Task: estimate the non-spin-polarized r2SCAN+rVV10//rev-vdW-DF2 result for (CH₃)₃CNH₂(a) → (CH₃)₃CNH(a) + H(a) on the W(110) facet (remark: the same calculation in rev-vdW-DF2 missed its lab check; these minima needn't be the lowest).
Answer: forward barrier from the local minimum just before the transition state 0.747 eV and reverse barrier from the local minimum just after the transition state 1.752 eV

Task: estimate the non-spin-polarized r2SCAN+rVV10//rev-vdW-DF2 in VASP result for the reaction W(CH3)2* + H* → W(CH3)* + CH4* on tetragonal WSi2(112) (remark: the same calculation in rev-vdW-DF2 missed its lab check; these minima needn't be the lowest).
Answer: forward barrier from the local minimum just before the transition state 0.111 eV and reverse barrier from the local minimum just after the transition state 0.902 eV

Q: What does non-spin-polarized r2SCAN+rVV10//rev-vdW-DF2 give for the reaction AlH2(acac)* → AlH(acac)* + H* on θ-CuAl2(001) (acac: acetylacetonate) (remark: the same calculation in rev-vdW-DF2 missed its lab check; these minima needn't be the lowest)?
A: The forward barrier from the local minimum just before the transition state is 0.543 eV and the reverse barrier from the local minimum just after the transition state is 0.063 eV.

Q: What does non-spin-polarized r2SCAN+rVV10//rev-vdW-DF2 give for the N(CH₃)₃* → CH₃N(CH₂)CH₃* + H* step on an IrAl(110) slab (remark: the same calculation in rev-vdW-DF2 missed its lab check; these minima needn't be the lowest)?
A: The forward barrier from the local minimum just before the transition state is 0.327 eV and the reverse barrier from the local minimum just after the transition state is 0.371 eV.

Task: estimate the non-spin-polarized r2SCAN+rVV10//rev-vdW-DF2 in VASP result for the reaction cyclo[C(CHCH3)CHCHCHCH]* → cyclo[C(CH)CHCHCHCH]* + CH3* on δ-Ni2Si(100) (remark: the same calculation in rev-vdW-DF2 missed its lab check; these minima needn't be the lowest).
Answer: forward barrier from the local minimum just before the transition state 1.234 eV and reverse barrier from the local minimum just after the transition state 0.153 eV

Q: What does non-spin-polarized r2SCAN+rVV10//rev-vdW-DF2 give for the reaction SiCl3* → SiCl2* + Cl* on C49-TiSi2(021) (remark: the same calculation in rev-vdW-DF2 missed its lab check; these minima needn't be the lowest)?
A: The forward barrier from the local minimum just before the transition state is 0.036 eV and the reverse barrier from the local minimum just after the transition state is 0.311 eV.

Q: What does non-spin-polarized r2SCAN+rVV10//rev-vdW-DF2 in VASP give for the reaction SiCl2I* → SiCl2* + I* on hexagonal MoSi2(10-11) (remark: the same calculation in rev-vdW-DF2 missed its lab check; these minima needn't be the lowest)?
A: The forward barrier from the local minimum just before the transition state is 0.137 eV and the reverse barrier from the local minimum just after the transition state is 0.564 eV.

Q: What does non-spin-polarized r2SCAN+rVV10//rev-vdW-DF2 give for the reaction MoO(NH3)(OH)* → MoO2(NH3)* + H* on β-Mo2N(001) (remark: the same calculation in rev-vdW-DF2 missed its lab check; these minima needn't be the lowest)?
A: The forward barrier from the local minimum just before the transition state is 0.858 eV and the reverse barrier from the local minimum just after the transition state is 1.420 eV.